Simulation summary

Compound; Space group; Case; Theory; Result
Sn2Ga2Zn3SiN8; Pc, #7; -; DFT-HSE06; calculated energy gap 2.43 eV
Al3SiCN3; Cmc21, #36; -; DFT-r2SCAN; volume 10.4 Å3/atom
KThPt4; R32; -; DFT-r2SCAN; "elongation of the equilibrium crystal shape 1; flatness of the Wulff polyhedron 2.49; fraction of the Wulff shape covered by the predominant {hkl} family 51 %; weighted surface energy of the Wulff shape 0.77 J/m2; formation energy at a particle size of 5 nm -0.652 eV per atom; Wadell sphericity of the Wulff polyhedron 0.81"
RuNiZr2Si2; Pmc21, #26; -; DFT-r2SCAN; formation energy from the elements -0.92 eV per atom
HfGa5ZnN7; C222, #21; -; DFT-r2SCAN; magnetic moment per atom 0.00 μB per atom
jervisite (ScNaSi2O6); -; (1 1 0) surface plane; DFT-r2SCAN; r2SCAN molecular adsorption energy of CH4 -0.18 eV
AuFe2; I4/mmm, #139; -; DFT-r2SCAN; bulk modulus B 162 GPa
LaW2AsO9; C2/c; -; G0W0 with the Bethe-Salpeter equation (from r²SCAN); "calculated optical energy gap from BSE on top of G0W0 5.09 eV; lowest direct exciton energy (G0W0+BSE) 5.12 eV; calculated exciton binding energy included in the optical gap 1.16 eV"
Rh3Ga2Sn; P4/mmm; -; DFT-r2SCAN; formation energy from the elements -0.57 eV per atom
Si2H2S3; Pnma; P on S's site; the study of a defect (r²SCAN+rVV10, along one configuration coordinate); "width of the acceptor-related luminescence band at room temperature 0.43 eV; defect Huang-Rhys factor S 6.4"
tricalcium phosphate; R-3m, #166; -; DFT-r2SCAN; calculated energy gap 6.30 eV
Cu3Hf; P63/mmc, #194; (10-10) surface plane; DFT-r2SCAN; specific surface energy 1.58 J/m2
AlCo3Zr2; P63/mmc, #194; -; DFT-r2SCAN; volume 14.5 Å3/atom
Ni5AlSe; P4/mmm; (001) surface, no spin; DFT-r2SCAN; specific surface energy 0.61 J/m2
Zr2W3Re; P4332; -; DFT-r2SCAN; bulk modulus B 234 GPa
Ti2KO3; P-3m1, #164; -; DFT-PBEsol; magnetic moment per atom 0.00 μB per atom